| Formula | System | Theory | Remark | WF shift vs. uncoated substrate [eV] |
|---|---|---|---|---|
| bare Pt(111) | ordered monolayer of the phosphonic acid C11H25O4P (R-PO(OH)2 → RPO3H* + ½ H2, R = 11-hydroxyundecyl), 4.28 molecules per nm², 2 per cell | rev-vdW-DF2 | this kind of calculation missed its lab check; such changes were mostly too negative | -0.79 |